DFT results

## polar orthorhombic (Pca21) Hf0.5Zr0.5O2 with B on 6.25% of the cation sites and compensating vacancies on 1.56% of the O sites, stress-free, one quasi-random Hf15Zr15B2O63 cell, uniform polarization reversal through the tetragonal structure
r²SCAN+rVV10 results
remark: the tetragonal structure is distorted
volume per cation at the transition state: 33.69 Å3
calculated band gap E_g (at the transition state): 4.49 eV

## Hf0.5Zr0.5O2 in the antipolar Pbca structure, dual-substituted on the cation sublattice with 12.5% Gd and 12.5% Ta, fully relaxed, single Hf12Zr12Gd4Ta4O64 SQS
r²SCAN+rVV10 results
V per cation: 33.76 Å3

## monoclinic (P21/c) ZrO2 with Al on 6.25% of the cation sites and compensating vacancies on 1.56% of the O sites, clamped to the polar phase's (001) plane at -3% biaxial strain, in its own lowest orientation, one quasi-random Zr30Al2O63 cell
r²SCAN+rVV10 results
V per cation: 33.50 Å3
σ_in-plane, mean (+ tensile, − compressive): -12.2 GPa

## antipolar orthorhombic (Pbca) ZrO2 doped with 9.38 cat.% Ba, charge-compensated by oxygen vacancies on 4.69% of the O sites, fully relaxed, single Zr29Ba3O61 SQS
r²SCAN+rVV10 results
V per cation: 34.88 Å3

## Mg-doped layered hexagonal ZnO (33.3% of cation sites, layers held flat), fully relaxed, single Zn32Mg16O48 SQS
r²SCAN+rVV10 results
V per cation: 22.21 Å3
axial ratio c/a: 1.258

## wurtzite-structure AlN with 4.17% of its cation sites occupied by Yb, fully relaxed, one Al46Yb2N48 SQS, lowest unconstrained polarization switching pathway found for 48 f.u.
r²SCAN+rVV10 results
remark: 4f levels left out
volume per cation at the transition state: 21.62 Å3
c/a ratio at the saddle point: 1.614
calculated band gap E_g (at the transition state): 4.17 eV

## monoclinic Hf0.5Zr0.5O2 (P21/c) with uncompensated O vacancies on 1.56% of O sites, on a (111) polar-phase template at 0% epitaxial strain, in its own energetically favored orientation, one Hf16Zr16O63 quasirandom configuration
r²SCAN+rVV10 results
remark: the monoclinic phase is strongly distorted
V per cation: 35.25 Å3
σ_in-plane, mean (+ tensile, − compressive): 3.2 GPa

## HfO2 (polar orthorhombic, No. 29) doped with La and Mo on 12.5% and 6.25% of the cation sites respectively, fully relaxed, single Hf26La4Mo2O64 SQS
r²SCAN+rVV10 results
V per cation: 34.82 Å3
mean polar displacement of the anions from their fluorite sites: 0.252 Å